With DFT (PBEsol), we obtain for AgAl (P-6m2) (+2.4% uniaxial strain along [0001], other dimensions held) a N(E) within ~0.2 eV of EF of 0.274 states/eV per atom, an average Fermi velocity of 9.733 10⁵ m/s and a uniaxial stress (tension positive) of 4.217 GPa.

Calculations on hexagonal MoReTe4 (P-6m2) with DFT-LDA yield a N(E) within ~0.2 eV of EF of 0.648 states/eV per atom and a max. atomic spin moment ms of 0.000 Bohr magnetons.

With DFT (PBEsol), we obtain for TlGaBi2 (P4/mmm) a N(E) within ~0.2 eV of EF of 0.605 states/eV per atom.

Calculations on rhombohedral Ga2NAs (R3m) with DFT (PBEsol) yield a N(E) within ~0.2 eV of EF of 0.129 states/eV per atom.

Calculations on hexagonal Cd3B2Pb3C2 (P-6m2) (at 12 GPa) with DFT (PBE) yield a N(E) within ~0.2 eV of EF of 0.335 states/eV per atom.

With revPBE+D3(BJ), we obtain for tetragonal Mg2Sb (I4/mmm) a N(E) within ~0.2 eV of EF of 0.274 states/eV per atom.

Calculations on osbornite (titanium mononitride) (+0.75% uniaxial strain along [110]) with DFT (PBEsol) yield a N(E) within ~0.2 eV of EF of 0.406 states/eV per atom, an average Fermi velocity of 7.265 10⁵ m/s, an elastic strain energy of 0.747 meV per atom and a uniaxial stress (tension positive) of 3.517 GPa.

With RPBE, we obtain for hexagonal tungsten phosphide (P-6m2) (at 2.5 GPa) a N(E) within ~0.2 eV of EF of 0.370 states/eV per atom and an average Fermi velocity of 6.994 10⁵ m/s.

With r2SCAN meta-GGA, we obtain for rock-salt NbC (Fm-3m) a N(E) within ~0.2 eV of EF of 0.345 states/eV per atom and an average Fermi velocity of 8.576 10⁵ m/s.

With LDA (VWN), we obtain for monoclinic WMoGe2Si2 (Cm) (+2.4% biaxial strain in the (010) plane) a N(E) within ~0.2 eV of EF of 0.219 states/eV per atom.

Calculations on TaGeSi (I4mm) (on the lattice of MoGeSi) with DFT (PBEsol) yield a N(E) within ~0.2 eV of EF of 0.266 states/eV per atom and an average Fermi velocity of 7.973 10⁵ m/s.

Calculations on Pb2CaFeO4 (Pmmm) with r2SCAN meta-GGA yield a N(E) within ~0.2 eV of EF of 0.157 states/eV per atom, a spin polarisation in the vicinity of the Fermi level of 3.81 % and a max. atomic spin moment ms of 3.416 Bohr magnetons.

With DFT-LDA, we obtain for zincblende copper(II) oxide a N(E) within ~0.2 eV of EF of 1.146 states/eV per atom and an average Fermi velocity of 2.838 10⁵ m/s.

With PW91, we obtain for a two-dimensional crystal of WNbS4 a N(E) within ~0.2 eV of EF of 0.461 states/eV per atom.

With DFT (PBE), we obtain for cubic CoPd (Pm-3m) (on the lattice of CoFe) a N(E) within ~0.2 eV of EF of 1.464 states/eV per atom, a spin polarisation in the vicinity of the Fermi level of -77.68 % and a max. atomic spin moment ms of 1.839 Bohr magnetons. When unstrained CoPd (phase not stated) is measured, the ordered moment is 2 μB (for Co, neutron diffraction).

With DFT (PBEsol), we obtain for tetragonal Pb2CoZnO4 (P4/mmm) a N(E) within ~0.2 eV of EF of 0.496 states/eV per atom, a spin polarisation in the vicinity of the Fermi level of -70.30 % and a max. atomic spin moment ms of 1.803 Bohr magnetons.

With WC, we obtain for rhombohedral CuZrN2 (R-3m) a N(E) within ~0.2 eV of EF of 0.889 states/eV per atom, an average Fermi velocity of 2.909 10⁵ m/s and a max. atomic spin moment ms of 0.000 Bohr magnetons.

Calculations on Cd6Sb3As (R-3m) with r2SCAN meta-GGA yield a N(E) within ~0.2 eV of EF of 0.280 states/eV per atom.

With r2SCAN meta-GGA, we obtain for hexagonal MoReS2Se2 (P-6m2) a N(E) within ~0.2 eV of EF of 0.333 states/eV per atom, a spin polarisation in the vicinity of the Fermi level of 64.41 % and a max. atomic spin moment ms of 0.744 Bohr magnetons.

Calculations on hcp copper with DFT (PBEsol) yield a N(E) within ~0.2 eV of EF of 0.322 states/eV per atom and an average Fermi velocity of 10.02 10⁵ m/s.

Calculations on cubic Zn2Ge (Fm-3m) with DFT (PBEsol) yield a N(E) within ~0.2 eV of EF of 0.211 states/eV per atom, an average Fermi velocity of 10.32 10⁵ m/s, a Voigt–Reuss–Hill shear modulus of 15.03 GPa, an E_Hill of 42.17 GPa, a single-crystal elastic constant C11 of 85.08 GPa and a single-crystal elastic constant C12 of 65.47 GPa.

Calculations on orthorhombic VGeSi (Fdd2) (+1.5% uniaxial strain along [100]) with DFT (PBEsol) yield a N(E) within ~0.2 eV of EF of 0.665 states/eV per atom, an elastic strain energy of 2.747 meV per atom and a uniaxial stress (tension positive) of 4.198 GPa.

With r2SCAN meta-GGA, we obtain for orthorhombic Ti2NbTa2C5 (Imm2) a N(E) within ~0.2 eV of EF of 0.312 states/eV per atom.

With DFT (PBEsol), we obtain for trigonal WCo2Cu (P3m1) a N(E) within ~0.2 eV of EF of 1.090 states/eV per atom, an average Fermi velocity of 2.702 10⁵ m/s, a spin polarisation in the vicinity of the Fermi level of -43.30 % and a max. atomic spin moment ms of 1.585 Bohr magnetons.